ωB97M-V//ωB97X-D3(BJ) gives the gas-phase dissociative electron attachment e⁻ + InCl3(OMe2) → InCl2(OMe2)⁻ + Cl (remark: not checked against measurements) a minimum energy thermochemically required for the reaction at 0 K of 1.15 eV.
B2GP-PLYP-D3(BJ)//ωB97X-D3(BJ) gives the gas-phase ion-pair formation e⁻ + RhCp(NH3) → Rh(NH3)⁺ + Cp⁻ + e⁻ (remark: not checked against measurements) a minimum energy thermochemically required for the reaction at 0 K of 7.66 eV.